Simulation summary

We ran HSE on a Ta-on-Ga substitution in ordered Ga$_{0.75}$Al$_{0.25}$P [P$\bar{4}$3m] (ordered alloy) and found that its shortest Ta–P bond length, q = -1 is 2.43 Å and its magnitude of the Ta displacement from its lattice site for defect charge -1 is 0.10 Å.